{"formula": "Zn4Mg3O7", "sg": "C2, no. 5", "case": "neutral Mg-site vacancy (V(Mg)) (site 2 of 2), 28-atom cell", "xc": "DSH", "theoretical highest occupied to lowest unoccupied eigenvalue gap [eV]": 2.303, "net spin magnetisation per cell [μB]": 2, "maximum spin magnetic moment on a single atom [μB]": 0.798}
{"formula": "AuBaSb", "sg": "P63/mmc, no. 194", "case": "neutral Au-on-Sb antisite (Au(Sb)), 24-atom cell", "xc": "AM05", "theoretical highest occupied to lowest unoccupied eigenvalue gap [eV]": 0.000}
{"formula": "Ga3AlSb4", "sg": "P-4m2", "case": "Cd substituting for Ga (site 1 of 2), 1 in 12", "xc": "DFT (PBEsol)", "theoretical highest occupied to lowest unoccupied eigenvalue gap [eV]": 0.000}
{"formula": "SnZrS3Se", "sg": "P3m1, no. 156", "case": "Ta-for-Zr substitution (Ta(Zr)) (site 2 of 2), 1 in 6", "xc": "RS-DDH", "theoretical highest occupied to lowest unoccupied eigenvalue gap [eV]": 0.000}
{"formula": "IrAsTe", "sg": "P21/c, no. 14", "case": "neutral As-on-Te antisite (As(Te)), 24-atom cell", "xc": "EV93", "theoretical highest occupied to lowest unoccupied eigenvalue gap [eV]": 0.000}
{"formula": "21R-silicon carbide", "case": "S-for-C substitution (S(C)) (site 6 of 7), 14.3% S", "xc": "SOGGA11", "theoretical highest occupied to lowest unoccupied eigenvalue gap [eV]": 0.000}
{"formula": "Sb4Te3", "sg": "R-3m", "case": "Ga substituting for Sb (6-fold site), 1 in 16", "xc": "HSE06 hybrid DFT", "remark": "doubtful", "theoretical highest occupied to lowest unoccupied eigenvalue gap [eV]": 0.000}
{"formula": "molybdenum ditelluride", "sg": "P-6m2, no. 187", "case": "Sb-for-Mo substitution (Sb(Mo)) (site 2 of 3), 1 in 12", "xc": "rVV10", "theoretical highest occupied to lowest unoccupied eigenvalue gap [eV]": 0.000}
{"formula": "CrCaNaH6", "sg": "F-43m, no. 216", "case": "Mn-for-Cr substitution (Mn(Cr)), 1 in 4", "xc": "HSE06 hybrid DFT", "theoretical highest occupied to lowest unoccupied eigenvalue gap [eV]": 2.326, "net spin magnetisation per cell [μB]": 11, "maximum spin magnetic moment on a single atom [μB]": 2.913}
{"formula": "In6P2As3Sb", "sg": "P1, no. 1", "case": "neutral In-site vacancy (V(In)) (site 3 of 6), 24-atom cell", "xc": "DFT-LDA", "theoretical highest occupied to lowest unoccupied eigenvalue gap [eV]": 0.000}
{"formula": "Zn3CdSTe3", "sg": "Pmm2, no. 25", "case": "Sb-for-Te substitution (Sb(Te)) (next to 2 Cd and 2 Zn), 1 in 12", "xc": "HSE06 hybrid DFT", "theoretical highest occupied to lowest unoccupied eigenvalue gap [eV]": 0.409, "maximum spin magnetic moment on a single atom [μB]": 0.277}
{"formula": "AlCoMn2", "sg": "F-43m, no. 216", "case": "Ag-for-Mn substitution (Ag(Mn)) (next to 4 Al and 4 Mn), 25% Ag", "xc": "r2SCAN+rVV10", "theoretical highest occupied to lowest unoccupied eigenvalue gap [eV]": 0.000}
{"formula": "Al3In4PAs6", "sg": "R3m, no. 160", "case": "neutral In interstitial (In(i)), 42-atom cell", "xc": "HSE06 hybrid DFT", "theoretical highest occupied to lowest unoccupied eigenvalue gap [eV]": 0.000}
{"formula": "Pt2Sn2S3Se5", "sg": "P3m1, no. 156", "xc": "MS-PBEl", "theoretical highest occupied to lowest unoccupied eigenvalue gap [eV]": 0.000}
{"formula": "Hg4SSe2Te", "sg": "Pmm2, no. 25", "xc": "vdW-DF3-opt1", "theoretical highest occupied to lowest unoccupied eigenvalue gap [eV]": 0.000}
{"formula": "ordered MoS1.5Se0.5", "sg": "R3m, no. 160", "case": "I-for-Se substitution (I(Se)) (site 1 of 2), 1 in 6", "xc": "TASK", "remark": "doubtful: the moment doesn't fit the electron count, so bands are partly filled on this k-mesh", "theoretical highest occupied to lowest unoccupied eigenvalue gap [eV]": 0.000}